| Crystal | Space group | Method | Result |
|---|---|---|---|
| SBr2 | Cc | r²SCAN+rVV10 | frequency of the softest optical mode at the Brillouin-zone center 20 cm-1; highest optical phonon frequency for q → 0 including the nonanalytic term 390 cm-1 |
| Cu2AlBS4 | I-4 | r²SCAN+rVV10 | frequency of the softest optical mode at the Brillouin-zone center 91 cm-1; ω_max(Γ) without LO-TO splitting 612 cm-1 |
| NaHg2O2I | P6222 | r²SCAN+rVV10 | frequency of the softest optical mode at the Brillouin-zone center 19 cm-1; highest optical phonon frequency for q → 0 including the nonanalytic term 633 cm-1 |
| LiGeP | P63mc | r²SCAN+rVV10 | frequency of the softest optical mode at the Brillouin-zone center 54 cm-1; highest optical phonon frequency for q → 0 including the nonanalytic term 380 cm-1 |